{"compound": "the gas-phase reaction Cr(CO)5(CNMe) → Cr(CO)5 + CNMe", "system": "CNMe: methyl isocyanide", "method": "ωB97M-V//PBE0-D3(BJ)", "remark": "this method missed its lab check", "bond dissociation enthalpy at 298 K [kJ/mol]": 175.6, "Gibbs energy of reaction at 298 K and 1 bar [kJ/mol]": 128, "Gibbs energy of reaction at 500 K and 1 bar [kJ/mol]": 93, "Gibbs energy of reaction at 700 K and 1 bar [kJ/mol]": 58}
{"compound": "the gas-phase reaction BiF → Bi + F", "method": "ωB97M-V//PBE0-D3(BJ)", "remark": "not checked against measurements; spin-orbit coupling is treated only roughly", "bond dissociation enthalpy at 298 K [kJ/mol]": 380.4, "Gibbs energy of reaction at 298 K and 1 bar [kJ/mol]": 350, "Gibbs energy of reaction at 500 K and 1 bar [kJ/mol]": 329, "Gibbs energy of reaction at 700 K and 1 bar [kJ/mol]": 307}
{"compound": "gas-phase reaction MnCp(CO)2(N2) → MnCp(CO)(N2) + CO", "method": "r2SCAN-D4//PBE0-D3(BJ)", "remark": "this method missed its lab check", "bond dissociation enthalpy at 298 K [kJ/mol]": 212.4}
{"compound": "gas-phase reaction Ru(triaz)3 → Ru(triaz)2 + triaz", "system": "triaz: 1,3-diisopropyltriazenido", "method": "PBE0-D3(BJ)", "remark": "not checked against measurements", "bond dissociation enthalpy at 298 K [kJ/mol]": 283.8, "reaction entropy at 298 K and 1 bar [J/(mol K)]": 255}